Computed values

We ran r²SCAN on aluminum substituting for silicon with added hydrogen close to the interface of SiO2 with the (0001) and (000-1) faces of 4H-SiC (5.9 Å inside 4H-SiC from interface 1, SiO2/4H-SiC on the (0001) Si face) (remark: one site in one model; not checked against measurements) and found that its binding energy (positive if bound) relative to interstitial H 7.0 Å into the 4H-SiC (Fermi level at the VBM of 4H-SiC) is 0.74 eV, its binding energy (positive if bound) relative to interstitial H 7.0 Å into the 4H-SiC (Fermi level at mid-gap of 4H-SiC) is 1.03 eV and its binding energy (positive if bound) relative to interstitial H 7.0 Å into the 4H-SiC (Fermi level at the CBM of 4H-SiC) is -1.39 eV.